Simulation summary

Cd<sub>2</sub>SSe, 2D sheet
functional: SCAN
remark: doubtful
CBM depth below vacuum: 4.43 eV

antimony(III) telluride (Sb<sub>2</sub>Te<sub>3</sub>), 2D sheet
functional: HSE06@PBE
CBM depth below vacuum: 4.00 eV